DFT results

PBEsol on r2SCAN geometries predicts that Ru substituted at the Pd position in non-crystalline Pd80Si20 (average over sites) (remark: not checked against measurements; a learned potential made the glass; some hops don't start from their lowest state; some hops differ from the host atom's; only 2 sites gave a value; sites were chosen for an easy hop of the host's atom) has an energy gained on bringing a Pd vacancy from far away to a neighbouring site of -0.17 eV.